DFT results

Experimentally, Si (Fd-3m) has a surface energy of 1.24 J/m². According to r²SCAN, hexagonal diamond Si(0001) has a surface energy of 1.80 J/m2.
At the r²SCAN level, Cd$_3$ZnTe$_4$(110) (space group P-43m, cubic) shows a surface energy of 0.27 J/m2.
According to r²SCAN, Nb$_5$S$_4$(120) (space group I4/m, tetragonal) (remark: perhaps lowered by a distortion) has a surface energy of 1.06 J/m2.
At the r²SCAN level, Fe2SmSi2(001) surface (space group I4/mmm) (NM calculation) shows a surface energy of 1.71 J/m2.